Calculated properties

1. amorphous InGaZnO4, O atom (bonded to 1 Ga and 3 Zn; 2.62 Å from the defect) at an O vacancy holding one H (charge -1; as H on metal; the missing O was bonded to 1 In, 1 Ga and 2 Zn; nearest metals Ga at 1.7 Å, Zn at 2.0 Å, Zn at 2.4 Å, In at 3.1 Å and Ga at 3.2 Å): DFT (r2SCAN) (remark: not checked against measurements; a learned potential made the glass; it may ionize in a larger cell; metals trap two of the electrons, and in HSE06 such forms are almost never as stable as charge +1; without the cell's charged background, about 0.2 eV higher per unit of positive charge; with the core hole its sign may differ) initial-state O 1s core-level binding energy shift relative to the O average in the defect-free film 0.68 eV, change in the atom's initial-state O 1s binding energy on introducing the defect -0.10 eV
2. amorphous oxide with a metal composition of In:Ga:Zn = 2:1:1, O atom (bonded to 2 In, 1 Ga and 1 Zn; 2.76 Å from the defect) at interstitial H (charge -1; as H on metal; nearest metals In at 1.8 Å, In at 2.3 Å, Zn at 2.4 Å, Zn at 3.0 Å and Zn at 3.1 Å): DFT (r2SCAN) (remark: not checked against measurements; a learned potential made the glass; usually not the lowest form at this charge; without the cell's charged background, about 0.2 eV higher per unit of positive charge; with the core hole its sign may differ) initial-state O 1s core-level binding energy shift relative to the O average in the defect-free film 0.12 eV, change in the atom's initial-state O 1s binding energy on introducing the defect -0.27 eV
3. amorphous oxide with a metal composition of In:Ga:Zn = 5:1:6, O atom (bonded to 3 In and 1 Zn; 3.36 Å from the defect) at an O vacancy holding one H (charge +1; as H on metal; the missing O was bonded to 1 In and 3 Zn; nearest metals Zn at 1.8 Å, In at 2.1 Å, Zn at 2.4 Å, Zn at 2.4 Å and In at 3.6 Å): DFT (r2SCAN) (remark: not checked against measurements; a learned potential made the glass; without the cell's charged background, about 0.2 eV higher per unit of positive charge; with the core hole its sign may differ) initial-state O 1s core-level binding energy shift relative to the O average in the defect-free film 0.31 eV, change in the atom's initial-state O 1s binding energy on introducing the defect 0.16 eV